{"formula": "low quartz (SiO2)", "case": "zirconium-zirconium pair (Zr_Si–Zr_Si), in its lowest form at each charge", "xc": "DD-r2SCAN", "remark": "the pair may not be bound; not checked against measurements", "relaxation volume ΔV_rel of the 0 charge state [Å^3]": 41.5, "rate of change of formation energy with (001) in-plane biaxial tensile strain at charge 0 [meV/%]": -184, "lowest slope of formation energy vs. tensile strain among defect orientations, uniaxial stress along [100], charge 0 [meV/%]": -121, "maximum ∂E_form/∂ε over orientations, uniaxial tension along [100] with lateral relaxation, charge state 0 [meV/%]": -44}